{"compound": "Ag2CuAu3I8", "space_group": "C2", "method": "OFR2", "remark": "doubtful: it includes the strain energy of another functional's geometry", "mixing energy relative to AgCu2I4 and AgAu2I4 in the I-4 structure [meV atom⁻¹]": -0.876}